{"compound": "sulfur vacancy with an added hydrogen atom near the interface of amorphous HfO2 deposited on monolayer WS2", "system": "1.5 Å from interface 1, on the WS2 monolayer side", "method": "r²SCAN+rVV10", "remark": "one site in one model; the passivant doesn't stay bonded at the defect; its depth differs with its charge; not checked against measurements", "reaction energy for passivation exchanging atoms with gas-phase H2, Fermi level at mid-gap of monolayer WS2, exothermic negative [eV]": -0.96}
{"compound": "polar orthorhombic HfO2 (space group 29) with cation-site Er at 6.25% and compensating O vacancies on 1.56% of the O sublattice", "system": "biaxially strained (0%) (111) film, single Hf30Er2O63 SQS, coherent polarization reversal through the tetragonal structure", "method": "r²SCAN+rVV10", "remark": "4f levels left out", "saddle-point volume per cation site [Å^3]": 33.37, "theoretical energy band gap (at the transition state) [eV]": 4.29}
{"compound": "clean α-Al2O3(1-102)", "system": "C atom (bonded to 3 H and O) of intact adsorbed MeOH, areal coverage of 0.82 per square nanometer", "method": "PBEsol ΔSCF on r²SCAN+rVV10 geometries", "remark": "not checked against measurements", "shift in carbon 1s binding energy from that of C bonded to 3 H and O in methanol vapor [eV]": -0.51}
{"compound": "RhSi", "space_group": "No. 62", "system": "Ru_Si", "method": "DFT-r2SCAN", "remark": "not checked against measurements", "solution energy of Ru relative to bulk Ru and bulk Si [eV]": 3.96}
{"compound": "Al_1 on Ir(100)", "method": "r²SCAN+rVV10", "shortest distance to an Ir atom at the most stable adsorption site [Å]": 2.48, "height above the topmost atom of the clean surface at the most stable adsorption site [Å]": 1.56, "Bader charge in the ground-state adsorption site [e]": 1.68, "absolute Hirshfeld spin moment of the adatom at its most stable site [μB]": 0.00}
{"compound": "amorphous mixed oxide of indium, gallium and zinc in the atomic proportions 10:1:1", "system": "O atom (neighbours Ga at 1.98 Å (which has 4 O), In at 2.10 Å (5 O), Zn at 2.11 Å (4 O); 2.47 Å from the defect) at an O vacancy holding one H (charge +1; as H on metal; the missing O was bonded to 1 In, 1 Ga and 1 Zn; nearest metals Ga at 1.8 Å, Zn at 2.0 Å, In at 2.2 Å, In at 3.3 Å and In at 3.7 Å)", "method": "r²SCAN ΔSCF", "remark": "not checked against measurements; a learned potential made the glass; the structure isn't a minimum in HSE06; without the cell's charged background, about 0.2 eV higher per unit of positive charge", "O 1s core-level binding energy shift relative to the O average in the defect-free film [eV]": -0.01}
{"compound": "hydroxylated (-111) surface of monoclinic HfO2 with 2.3 terminal and 2.3 bridging OH groups per nm²", "system": "surface O atom (bonded to H and Hf, and to Ta of the adsorbate; donating an H bond to O; 0.6 Å above the adsorbate-free surface's top heavy atom) beside reacted Ta(NtBu)(NEt2)3 (turned into C16H40N4Ta (with H from the slab, on O)), areal coverage of 0.57 per square nanometer", "method": "HSE06 ΔSCF on r²SCAN+rVV10 geometries", "remark": "its lab check passed, but had no case like this; other products may be lower", "EB(O 1s) (adsorbate-free surface E_vac = 0, calibrated to one experimental line) [eV]": 535.95, "binding energy offset of the oxygen 1s photoemission peak from the substrate's own peak [eV]": 0.76}
{"compound": "aqueous conversion of [Cu(C5H7O2)2(H2O)2] (octahedral, doublet, ligand bound by 4 carbonyl O) to [Cu(C5H7O2)2(H2O)] (square pyramidal, doublet, ligand bound by 4 carbonyl O)", "system": "balanced by liquid water; ligand, in any protonation state: acetylacetonate", "method": "PBE0-D3(BJ)/SMD//B3LYP-D4 with no outer waters", "remark": "not checked against measurements", "standard Gibbs energy change at 25 °C [kJ mol⁻¹]": -9.6}
{"compound": "polar orthorhombic HfO2 (space group 29) with cation-site Ca at 6.25% and compensating O vacancies on 3.12% of the O sublattice", "system": "biaxially strained (-2%) (111) film, single Hf30Ca2O62 SQS, coherent polarization reversal, O-crossing path through Pbcm (cation planes traversed)", "method": "HSE06 on r²SCAN+rVV10 geometries", "remark": "not checked against measurements", "activation barrier for ferroelectric switching [meV per formula unit]": 160.7}
{"compound": "tetragonal TiSrO3", "space_group": "No. 140", "system": "Ni_Ti, charge -2, spin 1, about C4h symmetry, nucleus: Ni with 6 O at 2.04 Å, part of the defect and with the most spin", "method": "r²SCAN on HSE06 geometries", "remark": "transition-metal guests' couplings missed their lab check; much of the isotropic part may be the PAW potential's error; some of the distortion may be the host's own; the orbital term is left out, and may be large", "⁶¹Ni isotropic hyperfine coupling constant a_iso [MHz]": 64.3}
{"compound": "ZrHfO4", "space_group": "No. 7", "system": "Al_Hf–W_Hf center, polar orthorhombic phase, Hf and Zr in alternate (001) planes, charge 0, spin 1/2, about C1 symmetry, nucleus: W with 7 O at 1.89 to 2.29 Å, part of the defect and with the most spin", "method": "DD-PBE0 on HSE06 geometries", "remark": "transition-metal guests' couplings missed their lab check; much of the isotropic part may be the PAW potential's error; the PAW potential made test molecules' isotropic parts too large; the orbital term is left out, and may be large; the isotropic part lacks core polarization", "isotropic component of the ¹⁸³W hyperfine interaction [MHz]": -195}
{"compound": "low-density non-crystalline InGaZnO4 (mass density 4.75 g/cm³)", "system": "O atom (neighbours Ga at 1.85 Å (which has 5 O), Ga at 1.90 Å (5 O), Ga at 1.91 Å (5 O)), undefected host, quenched structure no. 5, broadening width 1 eV, energies corrected to reproduce the experimental peak in ZnO", "method": "r²SCAN with half a core hole", "remark": "such values missed their lab check; a learned potential made the glass", "oxygen K-edge XAS onset (0.25 Mb cross-section threshold) [eV]": 533.07, "centre of gravity of the oxygen K-edge X-ray absorption spectrum over 528–548 eV [eV]": 539.54, "position of the 1st of 3 absorption peaks at the O K edge [eV]": 536.5, "O K-edge absorption peak energy (2nd of 3 peaks) [eV]": 540.7, "E_peak (O K-edge absorption, peak 3 of 3) [eV]": 546.4}
{"compound": "excess Mo atom in non-crystalline Ge2As3Se5", "system": "lowest-energy site per supercell, averaged over supercells", "method": "DD-PBE0 on r²SCAN geometries", "remark": "not checked against measurements; a learned potential made the glass; the guest binds to a flaw of the glass in some cells", "(3+/+) transition level above the valence band [eV]": 0.36, "(+/0) donor level above the valence band [eV]": 0.36}
{"compound": "thermal ALD of TiSi2 on Si-terminated C49-TiSi2(021) (axes a < c < b) from Ti(N(CH3)2)2Cl2, then SiH4, then H2", "system": "doses: 10 Pa for 2 s then 100 Pa for 10 s then 100 Pa for 10 s, with 5 s purges", "method": "a mean-field microkinetic model on rev-vdW-DF2 (worse than guessing on published processes)", "remark": "this model missed its lab check; growth from the precursor alone may be false; the model has no sink for the precursor's carbon, so any that stays limits growth; some by-products' volatility is assumed; self-limited growth, with solid SiC favoured; the precursor alone deposits more if its residues can form a compound; not yet steady", "net Si GPC at 400 °C [atoms/nm²]": 1.2, "net Ti GPC at 400 °C [atoms/nm²]": 0.62}
{"compound": "gas-phase dissociative electron attachment e⁻ + Hf(NH2)3(NMe2) → Hf(NH2)3⁻ + NMe2", "method": "CCSD(T)//ωB97X-D3(BJ)", "remark": "not checked against measurements", "thermochemical reaction threshold ΔE(0 K) [eV]": 3.66}
{"compound": "gaseous SiMe(NC4H8)", "system": "name: methyl(pyrrolidino)silicon", "method": "G0W0@ωB97X-D3(BJ)//ωB97X-D3(BJ)", "EB of occupied level 1 (numbered from the HOMO, degenerate levels grouped) [eV]": 8.1, "EB of occupied level 2 (numbered from the HOMO, degenerate levels grouped) [eV]": 9.1, "EB of occupied level 3 (numbered from the HOMO, degenerate levels grouped) [eV]": 11.5, "EB of occupied level 4 (numbered from the HOMO, degenerate levels grouped) [eV]": 12.2, "EB of occupied level 5 (numbered from the HOMO, degenerate levels grouped) [eV]": 12.4, "EB of occupied level 6 (numbered from the HOMO, degenerate levels grouped) [eV]": 13.7}
{"compound": "gaseous NbFCl2", "system": "name: dichlorofluoroniobium", "method": "G0W0@ωB97X-D3(BJ)//ωB97X-D3(BJ)", "remark": "not checked against measurements", "EB of occupied level 1 (numbered from the HOMO, degenerate levels grouped) [eV]": 8.4, "EB of occupied level 2 (numbered from the HOMO, degenerate levels grouped) [eV]": 9.1, "EB of occupied level 3 (numbered from the HOMO, degenerate levels grouped) [eV]": 12.1, "EB of occupied level 4 (numbered from the HOMO, degenerate levels grouped) [eV]": 12.4, "EB of occupied level 5 (numbered from the HOMO, degenerate levels grouped) [eV]": 12.7, "EB of occupied level 6 (numbered from the HOMO, degenerate levels grouped) [eV]": 13.2}
{"compound": "Cu", "space_group": "No. 225", "system": "ordered alloy with Ga substituting for 1 of 16 Cu atoms, neutral Cu15Ga cell of space group Im-3m, uniaxial tension along [110], other stress components relaxed", "method": "DFT-r2SCAN", "volume strain εV in tension at ε = 1% [%]": 0.3, "volume strain εV in tension at ε = 2.5% [%]": 0.7, "volume strain εV in tension at ε = 5% [%]": 1.2, "volume strain εV in tension at ε = 6.2% [%]": 1.3, "volume strain εV in tension at ε = 6.9% [%]": 1.4, "volume strain εV in tension at ε = 7.5% [%]": 1.4}
{"compound": "amorphous In-Ga-Zn oxide (In:Ga:Zn = 2:1:3)", "system": "In atom (bonded to 6 O; 3.69 Å from the defect) at interstitial H (charge +1; as a hydroxyl; nearest metals In at 2.6 Å, Ga at 2.6 Å, In at 2.7 Å, In at 3.1 Å and In at 3.2 Å)", "method": "DFT-r2SCAN", "remark": "such values missed their lab check, which had only other elements; a learned potential made the glass; includes a lasting rearrangement of the glass", "¹¹⁵In NQCC (C_Q) [MHz]": 132, "electric-field-gradient (EFG) asymmetry η": 0.19}
{"compound": "amorphous Ga-Zn-O with Ga:Zn = 1:5", "system": "Zn atom (bonded to 5 O; 3.50 Å from the defect) at an O vacancy with one H 2.4 Å away (charge -1; as H on metal; the missing O was bonded to 4 Zn; the metals nearest to the vacant site are Zn at 1.6 Å, Zn at 1.6 Å, Zn at 1.8 Å, Zn at 2.3 Å and Zn at 3.2 Å)", "method": "LAK on r²SCAN geometries", "remark": "such values missed their lab check; a learned potential made the glass; the structure isn't a minimum in HSE06; it may ionize in a larger cell; metals trap two of the electrons, and in HSE06 such forms are almost never as stable as charge +1", "⁶⁷Zn quadrupole coupling constant (C_Q) [MHz]": 7.0}
{"compound": "amorphous Ta2O5 bearing 4.7 OH groups per square nanometer", "system": "surface O atom (bonded to H and Ta, and to Ti of the adsorbate; 1.1 Å below the adsorbate-free surface's top heavy atom) beside the adsorbed product of the step O-Ti(NMe2)3* + H2O → O-Ti(NMe2)2(OH)* + HNMe2 (earlier: Ti(NMe2)4 binds at O-H and loses NMe2 as HNMe2), areal coverage of 0.79 per square nanometer", "method": "r²SCAN on r²SCAN+rVV10 geometries", "remark": "one small patch, and a learned potential made the glass; the surface is metastable, as it has a lower form; the product may have lower forms", "net Bader charge of the oxygen atom in the ground state [e]": -1.31, "Bader charge on O in the core-hole state, including the charge of the hole [e]": -0.81}
{"compound": "amorphous In-Ga-Zn oxide (In:Ga:Zn = 3:2:1)", "system": "In atom (with a share of the trapped electrons; neighbours O at 2.12, 2.24, 2.25, 2.34 and 2.36 Å; nearest metal In at 2.87 Å; 3.97 Å from the defect) at interstitial H (charge -1; as a hydroxyl; nearest metals Ga at 2.3 Å, Zn at 2.6 Å, In at 2.7 Å, Ga at 2.7 Å and Ga at 3.0 Å)", "method": "r²SCAN ΔSCF", "remark": "not checked against measurements; a learned potential made the glass; it may ionize in a larger cell; metals trap two of the electrons, and in HSE06 such forms are almost never as stable as charge +1; without the cell's charged background, about 0.2 eV higher per unit of positive charge", "In 3d core-level binding energy shift relative to the In average in the defect-free film [eV]": -0.53}
{"compound": "interstitial hydrogen close to the interface of a-SiO2 on 1L MoS2", "system": "site 0.4 Å deep in the MoS2 monolayer from interface 2, bound to 1 O (charge +1) or to 1 S (charge -1)", "method": "HSE06+D3(BJ)", "remark": "one site in one model; includes a wider rearrangement of the stack; this method missed its lab check", "Et − EV (+1/-1, ML MoS2) [eV]": 1.90, "ε(+1/-1) below the CBM of monolayer MoS2 [eV]": 0.22, "(+1/-1) charge transition level above the a-SiO2 VBM [eV]": 4.67, "(+1/-1) charge transition level below the CBM of amorphous SiO2 [eV]": 2.80}
{"compound": "rutile (TiO2)", "system": "Ta_Ti, charge 0, spin 1/2, about C2v symmetry, nucleus: O with 3 Ti at 1.86 to 2.03 Å, 2.03 Å from the atom with the most spin, mean of 2 alike, the higher in isotropic coupling's size of 2 such", "method": "DD-PBE0 on HSE06 geometries", "remark": "the defect's images may have set the spin's place", "isotropic ¹⁷O HFCC [MHz]": 5.32, "anisotropic part b of the ¹⁷O hyperfine interaction (A∥ = a_iso + 2b) [MHz]": -2.43, "Voronoi spin population of the atom [electrons]": 0.012}
{"compound": "clean (11-20) surface of 4H-SiC", "system": "etch step CH3F(g) → CH3 (on 1 Si) + F (on 1 Si) (CH3F breaking its C-F bond), surface area of 1.07 nm² per cell", "method": "rev-vdW-DF2//r²SCAN+rVV10", "remark": "not checked against measurements", "E(lowest product found) − E(separated reactants) for the same dissociation (product bonding may differ from the equation) [eV]": -4.13}
{"compound": "Hf_Mo defect near the amorphous HfO2/1L MoS2 interface", "system": "3.0 Å into monolayer MoS2 from interface 2, site bonded to 6 S", "method": "HSE06+D3(BJ)", "remark": "one site in one model", "net magnetic moment (spin only) in charge state -2 [μB]": 0.00, "shortest bond length of the Hf atom, to S, charge state -2 [Å]": 2.467, "IAO charge of the Hf atom, charge state -2 [e]": 0.31}
{"compound": "α-cristobalite SiO2(101) with a single-silanol density of 4.9 nm⁻²", "system": "reaction O-Si(SiCl3)Cl2* + H2O + NH3 → O-Si(SiCl3)Cl(OH)* + NH3·HCl (co-reactant's ligand exchange; following O-H* + Si2Cl6 → O-Si(SiCl3)Cl2* + HCl; the grafted Si is bonded to one O of the surface; SiCl3 = trichlorosilyl), in-plane supercell area of 1.63 nm²", "method": "r²SCAN+rVV10", "remark": "not checked against measurements", "ΔE_coads, both molecules before reaction, negative if bound [eV]": -1.31, "reaction energy from isolated reactants to adsorbed products (before desorption) [eV]": -2.31}
{"compound": "Rh", "space_group": "No. 225", "system": "C_i–V_Rh center", "method": "RPBE + defect scattering theory", "dilute-limit defect resistivity per at.% [μΩ cm per at.%]": 4.30}
{"compound": "hydroxylated beta-Ga2O3 (010) surface with 5.8 terminal and 5.8 bridging OH groups per square nanometre", "system": "reaction OH* + H2O2 → OOH* + H2O (surface group's replacement), A = 1.37 nm² per surface cell", "method": "RPBE//r²SCAN+rVV10", "remark": "not checked against measurements", "adsorption energy prior to reaction, negative for binding [eV]": -0.31, "energy of the separated products relative to the separated reactants [eV]": 0.49, "energy change from the separated reactants to the separated products, at the energetically preferred site found [eV]": 0.00, "reaction energy from separated reactants to adsorbed products, before desorption [eV]": -0.07, "energy cost of desorbing the gaseous product from the surface [eV]": 0.56}
{"compound": "amorphous In-Zn oxide (In:Zn = 2:1)", "system": "In atom (bonded to 5 O; 3.88 Å from the defect) at an O vacancy (charge 0; the missing O was bonded to 4 In; nearest metals In at 1.7 Å, In at 2.4 Å, In at 2.5 Å, In at 2.8 Å and Zn at 3.7 Å)", "method": "DFT-r2SCAN", "remark": "such values missed their lab check, which had only other elements; a learned potential made the glass; includes a lasting rearrangement of the glass; the sign means little, as η is near 1", "¹¹⁵In NQCC (C_Q) [MHz]": 153, "electric-field-gradient (EFG) asymmetry η": 0.92}
{"compound": "amorphous Ga-Zn-O with Ga:Zn = 2:1", "system": "O atom (neighbours Ga at 1.86 Å (which has 4 O), Ga at 1.87 Å (4 O), Ga at 1.90 Å (5 O)), undefected host, quenched structure no. 6, broadening width 1 eV, energies corrected to reproduce the experimental peak in ZnO", "method": "r²SCAN with half a core hole", "remark": "such values missed their lab check; a learned potential made the glass", "oxygen K-edge XAS onset (0.25 Mb cross-section threshold) [eV]": 533.27, "centre of gravity of the oxygen K-edge X-ray absorption spectrum over 528–548 eV [eV]": 539.27, "position of the 1st of 3 absorption peaks at the O K edge [eV]": 535.5, "O K-edge absorption peak energy (2nd of 3 peaks) [eV]": 537.7, "E_peak (O K-edge absorption, peak 3 of 3) [eV]": 540.4}
{"compound": "amorphous In-Ga oxide (In:Ga = 3:1)", "system": "Ga atom (bonded to 4 O; 2.36 Å from the defect) at interstitial H (charge -1; as a hydroxyl; nearest metals Ga at 2.4 Å, In at 2.4 Å, In at 2.5 Å, In at 2.7 Å and In at 3.5 Å)", "method": "DFT-r2SCAN", "remark": "such values missed their lab check; a learned potential made the glass; metals trap two of the electrons, and in HSE06 such forms are almost never as stable as charge +1; includes a lasting rearrangement of the glass", "nuclear quadrupole coupling constant C_Q of ⁷¹Ga [MHz]": 25.0, "electric-field-gradient (EFG) asymmetry η": 0.22}